Simulation summary

We ran r²SCAN on amorphous Ga-Sn-O (cation ratio Ga:Sn = 60:40) (remark: a learned potential made the glass) and found that its static dielectric constant is 13.663.